Computed values

* Al$_{2}$GeSe (I$\bar{4}$2d): AFQMC on cohesion (against r2SCAN) correction by AFQMC to the cohesive energy 0.07 eV per atom
* TbCrB$_{4}$ (Pbam): r2SCAN (remark: 4f moments left out) largest atomic moment 1.68 μB, magnetisation 0.00 T, size of the spin polarisation at Fermi level 0.00 %, lead of parallel spins over the best other order -227 meV per magnetic atom
* Ca$_{2}$Ce$_{2}$H$_{9}$ (I4/mmm): r2SCAN volume 12.6 Å³/atom
* CaB$_{4}$O$_{6}$F$_{2}$ (P$\bar{1}$): r2SCAN+rVV10 density 2.45 g/cm³, energy above competing phases 15 meV/atom, cohesive energy 6.53 eV/atom
* LiMoP2O7 (P21): r2SCAN+U shear modulus 42 GPa, Young's modulus 104 GPa
* TeF$_{6}$ (R$\bar{3}$): the RPA on formation and cohesion (on r2SCAN's orbitals) formation energy by the RPA -2.08 eV per atom, cohesive energy by the RPA 3.02 eV per atom
* CrN$_{2}$(20$\bar{2}$3) slab (P6$_{3}$/mmc), spin polarisation off: r2SCAN (remark: may be polar) surface energy 2.77 J/m2
* PdGa$_{2}$ (Fm$\bar{3}$m): r2SCAN density 7.87 g/cm³, energy above competing phases 20 meV/atom, cohesive energy 3.70 eV/atom, states at Fermi level 0.35 per eV per atom